{"compound": "orthorhombic As3Fe2AlO9", "space_group": "Cmmm", "method": "DFT (PBEsol)", "density of states within about 0.4 eV of the Fermi energy [states/eV per atom]": 0.453, "spin polarization near the Fermi level [%]": -23.77, "largest local spin magnetic moment μ_spin [μ_B]": 2.118}